[LDA] tetragonal Mn2Sb(100) slab (#129), 3.9 Å thick film (remark: not the ground state): work function φ = 4.28 eV
[LDA] NbSnPtSe5S, isolated sheet: theoretical electronic band gap = 0.00 eV
[PBEsol] rhombohedral Cd2SeTe (#160), S replacing Se (S_Se), on 1 of 7 sublattice sites: ΔE_sub = 0.00 eV
[MACE-MPA-0 (machine-learned potential)] monoclinic Sn2GeSiO8 (#5) (remark: doubtful: the cell and its end members may not have kept one structure): ΔE_mix vs. C2 Ge3SiO8 and C2 Sn3SiO8 = 53.84 meV/atom
[PET-OMAD-S+D3(BJ) (machine-learned potential)] cubic AlB3P4 (#215): bulk modulus K = 137 GPa
[LDA] orthorhombic W2SiGe3(010) slab (#38), 9.4 Å thick film (remark: doubtful: it includes the strain energy of another functional's geometry): surface energy σ = 2.12 J m-2
[PET-OMAD-S (machine-learned potential)] rhombohedral TiNbC2(10-10) slab (#166), 5.4 Å thick film: surface energy σ = 3.93 J m-2
[SCAN] trigonal CuInS2(11-20) slab (#156), 5.9 Å thick film: E_vac − E_CBM = 4.58 eV; vs experiment: CuInS2 (chalcopyrite, I-42d): electron affinity 4.04 eV
[optB88-vdW] cubic YHg(110) slab (#221), 7.8 Å thick film (remark: doubtful: it includes the strain energy of another functional's geometry): surface energy σ = 1.05 J m-2
[MS2] monoclinic Li2MnO2F(010) slab (#9), 8.7 Å thick film: ionisation energy = 3.97 eV
[PET-OMat-S (machine-learned potential)] Nb2CP MAX phase: E_f = -0.76 eV atom⁻¹
[HSEsol] trigonal ZrAsBr (#156), isolated sheet, 3-layer stack: theoretical electronic band gap = 0.58 eV
[PBEsol] triclinic SiGe3O8 (#1): mean atomic volume = 19.2 Å³ per atom
[PBEsol] LaZn3Si2 (P6/mmm): unit-cell edge length a = 5.545 Å, c = 3.956 Å
[r2SCAN+rVV10] orthorhombic HfTa2Ge6(001) slab (#21), 20.5 Å thick film: work function φ = 4.33 eV
[PBEsol+D3(BJ)] rhombohedral In2SeS (#160): conduction-band effective mass = 0.10 m_0
[r2SCAN+SOC] WSiC2 (R3m), Ga substituting for Si, 1 in 7 (remark: doubtful: it includes the strain energy of another functional's geometry): ΔE_sub = 0.80 eV
[PBE] orthorhombic VFeB2(010) slab (#38), 9.0 Å thick film: work function φ = 4.43 eV
[PBE0@PBE] cubic TlI(110) slab (#225), 12.6 Å thick film: theoretical direct band gap = 3.499 eV; vs experiment: bulk TlI (Cmcm): band gap 2.79 eV
[r2SCAN] rhombohedral CdZnO2 (#160), Cl replacing O (Cl_O) (next to 3 Cd and 1 Zn), on 1 of 14 sublattice sites: ΔE_sub = 1.36 eV
[PBEsol] Ag2In3 (P-3m1), (10-10) surface, 4.1 Å film: mean nearest-neighbour distance = 2.861 Å, slab thickness between the outermost nuclei = 2.702 Å, separation of the closest pair of atoms = 2.856 Å
[r2SCAN] SrHfO3 (Pnma), neutral Sr vacancy, 40-atom cell: net spin magnetic moment per cell = 2 Bohr magnetons, max. atomic spin moment m_s = 0.186 Bohr magnetons
[MACE-MPA-0 (machine-learned potential)] monoclinic AlInGa2O6 (#8): E_f = -2.10 eV atom⁻¹
[PBEsol] tetragonal LiGe (#141): unit-cell edge length a = 4.016 Å, c = 22.87 Å; vs experiment: a = 4.053, c = 23.282 Å (high-pressure phase, powder)
[PBEsol] trigonal Mg2ZnO3(10-10) slab (#164), 5.2 Å thick film: mean nearest-neighbour distance = 1.970 Å, slab thickness between the outermost nuclei = 4.423 Å, separation of the closest pair of atoms = 1.894 Å
[r2SCAN] tetragonal Au2HgSiTe4 (#121): E_f = -0.07 eV atom⁻¹
[PBEsol] HfTiSi2 (P21/m), (010) surface, 5.5 Å film: work function φ = 4.00 eV
[PET-OMat-S (machine-learned potential)] tetragonal HfPdBi (#107) (remark: without LO-TO splitting): highest phonon wavenumber at q = 0 (without LO–TO splitting) = 149 cm-1
[PBEsol] rhombohedral WMoB4(11-20) slab (#160), 4.5 Å thick film: surface energy σ = 3.28 J m-2
[WC] orthorhombic AlGa2N3 (#36): E_f = -1.04 eV atom⁻¹
[PBEsol] tetragonal IrNiAs (#129), neutral antisite Ir on the Ni sublattice (Ir_Ni), 24-atom host supercell: average outward movement of the atoms coordinating the defect site = 0.056 Å, largest displacement magnitude among host-lattice atoms = 0.074 Å
[PBE] monoclinic GeO2(001) slab (#12), 12.8 Å thick film: mean nearest-neighbour distance = 1.820 Å, slab thickness between the outermost nuclei = 11.38 Å, separation of the closest pair of atoms = 1.728 Å